First-principles data

According to HSE06-D3(BJ)//r²SCAN+rVV10, the reaction O-H* + WCl6 → O-WCl5* + HCl (first ligand exchange) on hydroxylated α-Al2O3(0001) surface with 15.3 nm⁻² of bridging OH (1.37 nm² cell) (remark: r2SCAN+rVV10 missed its lab check on barriers; a higher saddle may lie on the way; other bonds change too; the saddle covers only a later part of the step) has an overall Ea (max. rise from any state to a later state, incl. desorption) of 0.47 eV.

According to HSE06 hybrid DFT, a regular N atom near the interface of nitrided SiO2 on the polar faces of 4H-SiC (1.0 Å into the 4H-SiC from interface 2, the C face, (000-1), of 4H-SiC against nitrided SiO2, total charge +1, reaction: H in a bond of the channel → H on the interface's N) (remark: one path at one site in one model; not checked against measurements) has an Ea,rev of 0.87 eV.

According to GGA-PBEsol, anatase TiO2 with 2 Er for Ti and 1 O vacancy in 8 formula units (lowest arrangement found, stress-free, space group P1, the ideal anatase cell's axes a ≤ b) (remark: not checked against measurements; the anatase cell is probably only metastable; includes local shifts around the defects) has an avg. Ti polar shift ∥ b of 0.187 Å, an average c-axis polar displacement of titanium atoms of 0.091 Å and a P_ion (formal charges) of 28.3 μC cm⁻².

According to HSE06 hybrid DFT, the V_N + 2H defect close to the interface of Si3N4 on the polar faces of GaN (6.0 Å into the GaN from interface 2, the N face, (000-1), of GaN against Si3N4) (remark: one site in one model; a metastable level; this method missed its lab check) has a trap energy ET − EV for the 0/-1 transition, with respect to the GaN valence band of 2.99 eV.

At the r2SCAN meta-GGA level, an O atom (bonded to 4 Zn; 3.34 Å from the defect) at an O vacancy with one H 4.2 Å away (charge -1; as H on metal; the missing O was bonded to 2 In and 2 Zn; the metals nearest to the vacant site are In at 1.6 Å, Zn at 2.0 Å, Zn at 2.5 Å, In at 3.1 Å and Zn at 3.3 Å) in amorphous In-Zn-O with In:Zn = 1:2 (remark: not checked against measurements; a learned potential made the glass; it may ionize in a larger cell; metals trap two of the electrons, and in HSE06 such forms are almost never as stable as charge +1; without the cell's charged background, about 0.2 eV higher per unit of positive charge; with the core hole its sign may differ) shows an initial-state ΔBE(O 1s) vs. the O mean in the defect-free film of -0.29 eV and an initial-state oxygen 1s core-electron binding energy minus that of the same atom without the defect of -0.55 eV.

According to r2SCAN meta-GGA, Cr at the coincidence interface of Cu(111) with Si-terminated 3C-SiC(111) (one solute atom per 0.72 nm², matched at 13:9 surface cells, rotated by 13.9°, SiC strained by -1.4% and -1.4%) (remark: not checked against measurements; an idealized interface, with no sites tried inside the SiC) has a lowest segregation energy, referenced to a substitutional site in bulk Cu (negative values favour segregation) of -0.51 eV.

According to LC-ωPBE-D3(BJ)/SMD//B3LYP-D4, the aqueous cleavage of the Si-O bond of Si(CH3)2-O in the ring Si(CH3)2O(SiH2O) (a cluster model of a low-k organosilicate) by water (helped by H3PO4) (3 further explicit waters, etchant at 1 mol/L, associative path) (remark: this method missed its lab check; a structure keeps a stray imaginary mode) has a free energy of the product complex with respect to the isolated reactants at 25 °C of -79.9 kJ/mol.

At the optB88-vdW//rev-vdW-DF2 level, MoCl4 adsorbed on Mo(321) precovered with 5.4 Si per nm² (1.11 nm² cell) (remark: the same calculation in rev-vdW-DF2 missed its lab check on clean surfaces; it may split as it lands; an adsorbed state may be short-lived) shows a change in adsorption energy relative to the clean surface (positive = weaker binding) of 2.20 eV.

At the PBEsol on r²SCAN geometries level, Ga on Ti's site in amorphous Ti35Al15N50 (mean over sites) (remark: not checked against measurements; a learned potential made the glass; some hops don't start from their lowest state; only 1 site gave a value; sites were chosen for an easy hop of the host's atom) shows an Eb(solute–V_Ti), neighbouring pair, positive for attraction of 0.04 eV and a vacancy-hop activation energy relative to Ti self-diffusion (migration barrier difference minus binding energy) of -0.48 eV.

According to RPBE//rev-vdW-DF2, dmap adsorbed on Al/Cu-terminated θ-CuAl2(101) (dmap: 1-dimethylamino-2-propoxide) (remark: the same calculation in rev-vdW-DF2 missed its lab check) has an E_form using CH4, H2O, NH3 and H2 gases as references of 4.86 eV.

At the ωB97M-V/SMD//B3LYP-D4 level, aqueous Si–Si oxidation with ClO⁻ as the oxidant at the Si(OH)F-Si edge unit of a Si(100) cluster model (ten-atom Si cage, dangling bonds saturated with hydrogen) (3 further explicit waters, etchant at 1 mol/L, an alternative to the lowest path found, one-step oxidation) (remark: this method missed its lab check; only the oxidant's O transfer was searched, and its Cl transfer may be much faster) shows a ΔG‡(25 °C, largest rise from reactants or any earlier minimum) of 34.7 kJ/mol.

At the harmonic transition-state theory on rev-vdW-DF2 level, the reaction RuCl2(CO)3* → RuCl(CO)3* + Cl* on Ru/Si-terminated CsCl-type RuSi(110) precovered with 4.1 I per nm² (0.97 nm² cell) (remark: this method missed its lab check on clean surfaces' barriers; may be too fast, as any rise to the separated fragments isn't counted) shows a log10(kf/s⁻¹) at 200 °C of 4.3, a log10(kf/s⁻¹) at 300 °C of 5.8 and a log10(kf/s⁻¹) at 400 °C of 6.9.

According to HSE06 hybrid DFT, W_Zn-H complex near the a-HfO2/a-InGaZn4O7 interface (2.7 Å into the amorphous InGaZn4O7 from interface 1) (remark: one site in one model; its depth differs with its charge) has a total spin magnetic moment (q = +5) of 0.00 μ_B.

At the DD-RSH-CAM level, the Mo_i defect in cubic perovskite O3SrTi (remark: a lower state may be missing; this method missed its lab check on levels) shows a relaxation energy E_rel (hole capture, initial charge +4) of 1.05 eV, a ⟨ħω⟩ (h⁺ capture, initial q = +4) of 77 meV, a lower bound on the Huang–Rhys factor S for hole capture in charge state +4 of 13.6, a classical barrier for nonradiative hole capture in charge state +4 of 0.29 eV and a free-to-bound emission peak (radiative hole capture, initial q = +4) of 1.11 eV.

At the rev-vdW-DF2 level, an ordered monolayer of the thiol C10H5F17S (R-SH → RS* + ½ H2, R = 1H,1H,2H,2H-perfluorodecyl) on clean Nb(110) single-crystal surface (2.61 molecules per nm², 1 per cell) (remark: not checked against measurements) shows an average reaction energy per adsorbate (uncoated surface and gas as reference, negative = favourable) of -3.39 eV, a reaction energy per unit area relative to the uncoated surface and gas-phase molecules (negative = favorable) of -8.8 eV/nm² and a bare-surface work function Φ0 of 4.71 eV.

At the r²SCAN with half a core hole level, an O atom (neighbours Zn at 1.89 Å (which has 3 O), Ga at 1.90 Å (5 O), In at 2.12 Å (6 O)) in amorphous In-Ga-Zn oxide (In:Ga:Zn = 2:1:3) (defect-free, quenched sample 7, 1 eV broadening, energy scale calibrated to ZnO's measured peak) (remark: not checked against measurements; a learned potential made the glass) shows a cross section at the 1st of 5 maxima in the O K-edge NEXAFS spectrum of 1.20 Mb, an O K-edge XAS peak cross-section (peak 2 of 5) of 0.67 Mb, a photoabsorption cross-section σ at the 3rd of 5 O K-edge peaks of 0.93 Mb, a peak absorption cross section σ_peak at the oxygen K edge (4th peak out of 5) of 0.77 Mb and a peak absorption cross section σ_peak at the oxygen K edge (5th peak out of 5) of 0.42 Mb.

At the PBEsol ΔSCF on HSE06 geometries level, an As atom (bonded to 1 Si at 2.42 Å, 1 Ga at 2.49 Å and 1 In at 2.67 Å; bonded to the added Si; 0.6 Å into the In0.5Ga0.5As from the interface) at a Ga dangling bond (backed by three As) with Si in place of the Ga (charge +1; spin moment 1 μB; 1.0 Å into the In0.5Ga0.5As from the interface) in a stack of Al2O3 on In0.5Ga0.5As(110) (remark: atoms' shifts narrowly missed their lab check; one small model of the interface; the alloy is an ordered stand-in; the mean of any spin-split line) shows a change in the same atom's As 3d binding energy on introducing the defect of 0.53 eV.

According to PBEsol on r²SCAN+rVV10 geometries, a freestanding (101)-oriented tetragonal ZrO2 (P42/nmc) thin film with a thickness of 6 cation layers (indexed on a 3.6 × 3.6 × 5.2 Å cell, bare, doped with 2 Dy for Zr and 1 O vacancy per 45 Å² cell, dopants in the second cation layer) (remark: not checked against measurements) has an incorporation energy per Dy dopant from C-type Dy2O3, with monoclinic ZrO2 as by-product of -0.610 eV per Dy and a vacuum-level step change ΔΔE_vac (doped minus undoped, dopant side minus opposite side) of -0.94 eV.

At the rev-vdW-DF2//r²SCAN+rVV10 level, the reaction Ba(CH3)* + F* + Al(CH3)3(g) → Ba(CH3)2* + AlF(CH3)2(g) at a top Ba atom (originally bonded to 7 F) on BaF2 (111) surface (1.48 nm² cell) (remark: not checked against measurements) shows a reaction energy of the ligand's uptake of 1.03 eV.

According to rev-vdW-DF2, Al(CH3CH(CH2)CH3)F2 on the Al/Ru-terminated RuAl(110) surface (remark: this method missed its lab check) has an adsorption energy E_ads (negative = bound) of -1.90 eV and a ΔEf [Al(s), CH4(g), HF(g), H2(g) reference] of -2.02 eV.

According to PBEsol on r²SCAN geometries, La_Zr in a-Cu50Zr50 (mean over sites) (remark: not checked against measurements; a learned potential made the glass; only 1 site gave a value) has a substitutional formation energy referenced to bulk La and bulk Zr of 0.76 eV.

At the ωB97M-V/SMD//B3LYP-D4 level, the aqueous cleavage of the Si-Si bond of SiHF-Si on an edge of a ten-atom cage cut from silicon and capped with H, as on a (100) face (a cluster model of silicon) by acid hydrolysis with H3O⁺ (3 further explicit waters, etchant at 1 mol/L, a second alternative to the lowest path found, associative path) (remark: this method missed its lab check; rough, as a constrained structure stands in for a saddle; probably too high, as the hydronium must stay beside the bond) shows a ΔG‡(25 °C, largest rise from reactants or any earlier minimum) of 153.6 kJ/mol.

At the PBE0-D3(BJ)/SMD//B3LYP-D4 level, NH4⁺-assisted cleavage by F⁻ of the Si–N bond in a Si(CH3)(NH2)2-NHSiH3 cluster representing SiCN in water (3 further explicit waters, etchant at 1 mol/L, its parts already together, associative path) (remark: this method missed its lab check; probably overstates the barrier, as another protonated group would leave first; ωB97M-V's Si-N barriers are far below those from measured etch rates) shows a ΔG‡(25 °C, largest rise from reactants or any earlier minimum) of 58.6 kJ/mol and a base-10 logarithm of the per-bond Eyring rate in s⁻¹ at 25 °C and a pre-associated etchant concentration of 1 mol L⁻¹ of 2.5.

According to PBEsol on HSE06 geometries, the (N_O + Al_Y) complex in bixbyite O3Y2 (charge +2, spin 1/2, on the Y site with 6 O at a mean 2.28 Å, about C1 symmetry, nucleus: Al with 3 O at 1.78 to 1.81 Å and 1 N at 1.92 Å, part of the defect, 1.92 Å from the atom with the most spin) has a spin density integrated over the atom's Voronoi cell of 0.002 electrons.

According to GGA-PBEsol, wurtzite AlN:Si with 6.25% cation-site substitution and 2.08% of cation sites vacant for charge compensation ((0001) film at 0% biaxial strain, one quasi-random Al44Si3N48 cell, uniform polarization reversal through the layered hexagonal structure) (remark: not checked against measurements) has a transition-state energy for polarization switching, relative to the initial polar state of 370.3 meV per formula unit, an energy difference between the reversed and initial states at fixed dopant positions of -0.2 meV per formula unit and a spontaneous polarization Ps (half the switched charge along c) of 135.5 μC cm⁻².

At the r2SCAN meta-GGA level, heavily gallium-doped InP (F-43m, 1.2×10²¹ dopant atoms/cm³ on 6.25% of the indium sites) (periodic array of neutral dopants, at the undoped r2SCAN+rVV10 lattice, no spin-orbit coupling) (remark: the same calculation in HSE06 missed its lab check) shows a theoretical doping-induced change in the separation of the host-like conduction and valence band edges of -0.040 eV.

At the HSE06 on r²SCAN geometries level, a metal with a share of the trapped electrons at an O vacancy (charge 0) in amorphous In-Ga-O with In:Ga = 1:2 (remark: such values missed their lab check, which had only other elements; a learned potential made the glass; some sites may ionize in a larger cell; some sites include a lasting rearrangement of the glass) shows an unsigned ¹¹⁵In QCC (C_Q), avg. of the 5 sites with In–O CN of 5 of 289 MHz.

At the G0W0@r²SCAN + r²SCAN relaxation energies level, the Si_i defect in Al7BN8 (Cm) (an ordered alloy) (remark: a lower state may be missing; the guest may have taken a host atom's site; an unsure finite-size correction; the host's gap may be too narrow; not converged with the cell's size; not checked against measurements) shows a trap level Et − Ev (2+/4+) of 2.19 eV.

According to HSE06 hybrid DFT, an O vacancy near an interface of the Hf0.5Zr0.5O2/SiO2/Si(001) stack (1.0 Å into the amorphous SiO2 from interface 4, the lower (001) face of Si against SiO2, at a site bonded to 2 Si) (remark: one site in one model; one charge is only metastable; not converged with the cell's size; this method missed its lab check) has a defect level (+2/0) above EV of silicon of -0.17 eV, a trap depth below the Si conduction band, +2/0 transition of 1.30 eV, a (+2/0) charge transition level above the a-Hf0.5Zr0.5O2 VBM of 3.11 eV, a trap level (+2/0) below EC of a-Hf0.5Zr0.5O2 of 2.19 eV, a (+2/0) charge transition level above the a-SiO2 VBM of 3.62 eV and a trap level (+2/0) below EC of a-SiO2 of 3.86 eV.

According to LDA on r²SCAN+rVV10 geometries, a freestanding rutile-type TiO2 (P42/mnm) nanosheet with (110) faces and a thickness of 6 cation layers (2×1 cell, bare, doped with 1 Hf for Ti per 38 Å² cell, dopants in the outermost cation layer) (remark: the same calculation in r2SCAN+rVV10 missed its lab check) has a segregation energy from the film's middle (negative if favorable) of 0.109 eV per Hf.

According to r²SCAN ΔSCF, an O atom (of a hydroxyl; neighbours In at 2.19 Å (which has 6 O), In at 2.32 Å (5 O), In at 2.41 Å (6 O); H at 0.985 Å; 0.98 Å from the defect) at two interstitial H from a split H2 (charge 0; as one H on metal and a hydroxyl; the metals nearest to either H are Zn at 1.7 Å, Zn at 2.0 Å, In at 2.5 Å, In at 2.6 Å and In at 2.6 Å) in a-InGaZnO (In:Ga:Zn = 5:1:3) (remark: a learned potential made the glass) has a core-electron binding energy shift ΔCEBE of O 1s from the O mean in the defect-free film of 1.40 eV.

According to HSE06 ΔSCF on r²SCAN+rVV10 geometries, a surface Ti atom (bonded to 5 O, and to S of the adsorbate; 0.8 Å below the adsorbate-free surface's top heavy atom) beside intact adsorbed BuSH on clean anatase TiO2(101) (coverage 0.86 per nm²) (remark: its lab check passed, but had no case like this; its calibration, in a metal, may not carry over; less sure for a transition metal in a compound) has a BE(Ti 2p3/2) relative to E_vac of the surface prior to adsorption (single-line experimental calibration) of 463.49 eV.